gaseous GeCl4(SMe2) / PBE0-D3(BJ) / r_min(Ge–Cl), centre to ligand: 2.113 Å / d_max(Ge-Cl), center to ligand: 2.123 Å / Ge-S bond length (central atom to ligand): 3.645 Å / IAO charge on the central Ge: 1.03 e / central-atom Ge charge from Bader charge analysis: 1.99 e
OH-terminated amorphous HfO2 (6.7 OH nm⁻²), reaction Hf(NMe2)4 → HfC8H24N4(H)* (in which the surface's O-H bond parts, with what it took from the surface in brackets; Hf(NMe2)4 = tetrakis(dimethylamido)hafnium) at a full inhibitor layer of 1,2,4-triazole (bound by triazole + OH* → C2H2N3* + H2O; 4.2 per nm²), 1.19 nm² slab cell, gas phase at 10 Pa / transition-state theory on r2SCAN+rVV10 (remark: not checked against measurements; one patch of a glass that a learned potential made; the product can fall back, so it assumes a further step that takes 1 s; with estimated vibrations) / log10(r_net / s⁻¹) per site at 150 °C, competing reactions neglected: 1.8 / log10(r_net / s⁻¹) per site at 250 °C, competing reactions neglected: -2.5 / log10(r_net / s⁻¹) per site at 350 °C, competing reactions neglected: -5.4
α-PbO2-type TiO2 with 1 In for Ti and 1 Ta for Ti in 8 formula units, lowest arrangement found, stress-free / PBEsol (remark: the same calculation in r2SCAN+rVV10 missed its lab check; these methods wrongly put other TiO2 phases below rutile; the α-PbO2-type cell's phonons weren't tested) / total-energy difference (this phase minus rutile): -40.9 meV per formula unit
clean amorphous InGaZnO4, C atom (in CH3; bonded to 3 H, and to In of the surface) of reacted ZnMe2 (split into CH3Zn (on O) and CH3 (on In)), areal coverage of 0.86 per square nanometer / r2SCAN ΔSCF on r2SCAN+rVV10 geometries (remark: its lab check passed, but had no case like this; one small patch, and a learned potential made the glass; other products may be lower) / carbon 1s ionisation energy referred to the adsorbate-free surface's vacuum level after calibration against a single measured line: 289.62 eV
polar orthorhombic (Pca21) Hf0.5Zr0.5O2 with Al on 6.25% of the cation sites and compensating vacancies on 1.56% of the O sites, (111) film at -2% biaxial strain, one quasi-random Hf15Zr15Al2O63 cell, uniform polarization reversal with oxygen crossing the cation planes, through Pbcm / HSE06 on r2SCAN+rVV10 geometries (remark: not checked against measurements; the polar phase is strongly distorted) / switching barrier Eb: 164.6 meV per formula unit
aqueous [Fe(NH2OH)2(H2O)4]³⁺, octahedral, sextet, ligand bound by 2 O on N, protonated at amine N ×2; ligand, in any protonation state: hydroxylamine / ωB97M-V/SMD//B3LYP-D4 with no outer waters / Fe IAO atomic charge: 1.91 e / mean intrinsic atomic orbital (IAO) charge per NH2OH ligand: 0.28 e / mean IAO partial charge on the H₂O ligands: 0.13 e / net atomic charge of the most positive H from IAO population analysis: 0.451 e / unpaired spin population on the Fe atom: 4.31
Rh2Si [Pnma], jump of one host Si atom into a neighboring Si vacancy, 3.5 Å jump with fractional vector 0.45, -0.5, 0.21 / RPBE + a wind-force scattering model (remark: the same calculation in r2SCAN missed its lab check; its sign is often wrong in transition metals) / wind effective charge–resistivity product K for current along the hop direction (negative if the atom is pushed with the electrons): 106 μΩ cm
clean Si(001)-2×1, reaction AsH3(g) → AsH2* + H* (dissociative adsorption) at the two atoms of one dimer (bare Si and bare Si), 2.36 nm² cell / transition-state theory on rev-vdW-DF2//r2SCAN+rVV10 (remark: r2SCAN+rVV10 missed its lab check on barriers) / log10 k (s⁻¹) for barrier crossing from the adsorbed state, 800 °C: 10.4 / log10 k (s⁻¹) for barrier crossing from the adsorbed state, 1000 °C: 10.8
GaAs (gallium monoarsenide) [F-43m, cubic], ordered C-for-Ga substitution (1 per 8 Ga sites), F-43m Ga7CAs8 cell, zero net charge, [111] tensile loading, transverse and shear stresses relaxed / r²SCAN (remark: not checked against measurements; the structure may change to another form before the highest stress; the functionals may not fail in the same way; run without spin, though a magnetic state lies lower at the highest stress; earlier instabilities weren't tested) / ideal tensile strength σ_ideal at the first Cauchy stress maximum: 10.2 GPa / engineering strain at the peak of the tensile stress–strain curve: 20 % / Δσ_ideal/σ_ideal(pure host): -22.7 %
β-Si3N4(0001) with 6.0 Si-H and 6.0 NH per nm², reaction BuSH → SBu* + H* (by S-H scission, opening one of the surface's Si-N bonds; BuSH = butanethiol), 1.50 nm² cell / r2SCAN+rVV10 (remark: not checked against measurements) / ΔE, separated reactants → adsorbed products: 0.52 eV
the (31-43) twin boundary in WC-type WC / RPBE (remark: not checked against measurements) / separation work: 4.27 J/m^2
gas-phase reaction Y(OtBu)3 → Y(OH)(OtBu)2 + Me2C=CH2 / CCSD(T)//PBE0-D3(BJ) (remark: not checked against measurements) / ΔH_rxn at 298 K: 66.7 kJ mol⁻¹